First-principles data

Formula & System & Theory & Remark & Result \\
\hline
thermal ALD of CoAl on Al/Co-terminated CoAl(110) from Co(iPr-dad)2, then AlH3(N(CH3)3) & doses: 10 Pa for 2 s then 100 Pa for 10 s, with 5 s purges, iPr-dad: 1,4-diisopropyl-1,4-diazabutadiene & a mean-field microkinetic model on RPBE//rev-vdW-DF2 (worse than guessing on published processes) & this model missed its lab check; the model has no sink for the precursor's carbon, so any that stays limits growth; the cycles deposit an excess of the co-reactant's metal; the co-reactant alone keeps depositing its own metal & net Al GPC at 100 °C 73 atoms/nm²; net Co GPC at 100 °C 0.00 atoms/nm²; net Al GPC at 200 °C 31000 atoms/nm²; net Co GPC at 200 °C 0.00 atoms/nm²; net Al GPC at 300 °C 2.1e+06 atoms/nm²; net Co GPC at 300 °C 0.00 atoms/nm² \\
three-step thermal ALD of RhAl with RhF6, Al(CH3)2Cl and H2 pulses, in that order, on RhAl(110) with mixed Al–Rh termination & doses: 10 Pa for 2 s then 100 Pa for 10 s then 100 Pa for 10 s, with 5 s purges & a mean-field microkinetic model on RPBE//rev-vdW-DF2 (worse than guessing on published processes) & this model missed its lab check; saturation is unsure, as dense layers rebuild the surface; self-limited growth, off the film's composition; not yet steady & net Al GPC at 100 °C 0.00 atoms/nm²; net Rh GPC at 100 °C 0.64 atoms/nm² \\